Calculated properties

An O atom (bonded to 4 In at 2.13 to 2.40 Å) in amorphous In-Ga-Zn oxide (In:Ga:Zn = 4:1:1) (defect-free, quenched sample 6) was studied in LAK on r2SCAN geometries (remark: such values missed their lab check; a learned potential made the glass), where its ¹⁷O quadrupolar coupling constant C_Q equals -1.60 MHz.

An O atom (bonded to 1 In and 4 Zn; 2.88 Å from the defect) at an O vacancy holding two H (charge 0; as two H on metals; the missing O was bonded to 2 In, 1 Ga and 1 Zn; nearest metals In at 2.0 Å, In at 2.2 Å, Ga at 2.3 Å, Zn at 2.8 Å and Ga at 3.3 Å) in amorphous In-Ga-Zn-O (In:Ga:Zn = 3:1:2) was studied in HSE06 on r2SCAN geometries (remark: such values missed their lab check; a learned potential made the glass; includes a lasting rearrangement of the glass), where its ¹⁷O quadrupolar coupling constant C_Q equals 1.25 MHz.

An O atom (bonded to 3 In and 1 Zn at 1.99 to 2.20 Å) in amorphous In-Ga-Zn-O (In:Ga:Zn = 3:2:1) (sample 5, generated by quenching, no defect introduced) was studied in r2SCAN with semicore states (remark: such values missed their lab check; a learned potential made the glass), where its ¹⁷O quadrupolar coupling constant C_Q equals -1.79 MHz.

Within LAK on r2SCAN geometries, an O atom (bonded to 1 In and 3 Zn at 1.96 to 2.14 Å) in amorphous In-Ga-Zn-O (In:Ga:Zn = 5:1:6) (sample 7, generated by quenching, no defect introduced) (remark: such values missed their lab check; a learned potential made the glass) is found to have a ¹⁷O quadrupolar coupling constant C_Q of 2.54 MHz.

An O atom (bonded to 1 In, 1 Ga and 2 Zn; 3.53 Å from the defect) at an O vacancy (charge +2; the missing O was bonded to 2 Ga and 1 Zn; nearest metals Ga at 1.4 Å, Zn at 2.2 Å, Ga at 2.5 Å, Zn at 2.7 Å and Zn at 2.8 Å) in amorphous In-Ga-Zn-O (In:Ga:Zn = 2:1:3) was studied in r2SCAN meta-GGA (remark: such values missed their lab check; a learned potential made the glass; includes a lasting rearrangement of the glass), where its ¹⁷O quadrupolar coupling constant C_Q equals 4.46 MHz and its asymmetry parameter of the nuclear quadrupole interaction equals 0.47.

Within LAK on r2SCAN geometries, an O atom (bonded to 2 In and 2 Zn; 2.73 Å from the defect) at an O vacancy holding one H (charge +1; as H on metal; the missing O was bonded to 2 In and 1 Zn; nearest metals Zn at 1.8 Å, In at 2.1 Å, In at 2.6 Å, In at 3.7 Å and Zn at 3.8 Å) in amorphous In-Zn oxide (In:Zn = 2:1) (remark: such values missed their lab check; a learned potential made the glass; includes a lasting rearrangement of the glass) is found to have a ¹⁷O quadrupolar coupling constant C_Q of 1.34 MHz.

Within LAK on r2SCAN geometries, an O atom (bonded to 4 Zn; 3.08 Å from the defect) at an O vacancy holding one H (charge -1; as H on metal; the missing O was bonded to 1 Ga and 3 Zn; nearest metals Zn at 1.6 Å, Zn at 2.2 Å, Zn at 2.2 Å, Ga at 2.3 Å and Zn at 3.3 Å) in non-crystalline Ga-Zn oxide of metal composition Ga:Zn = 1:5 (remark: such values missed their lab check; a learned potential made the glass; it may ionize in a larger cell; metals trap two of the electrons, and in HSE06 such forms are almost never as stable as charge +1) is found to have a ¹⁷O quadrupolar coupling constant C_Q of 2.22 MHz.

Within r2SCAN meta-GGA, an O atom (bonded to 1 Ga and 2 Zn; 2.90 Å from the defect) at interstitial H (charge +1; as a hydroxyl; nearest metals Zn at 2.2 Å, Ga at 2.5 Å, Zn at 2.5 Å, Zn at 2.9 Å and Ga at 3.0 Å) in non-crystalline Ga-Zn oxide of metal composition Ga:Zn = 1:2 (remark: such values missed their lab check; a learned potential made the glass) is found to have a ¹⁷O quadrupolar coupling constant C_Q of 4.45 MHz and an asymmetry parameter of the nuclear quadrupole interaction of 0.63.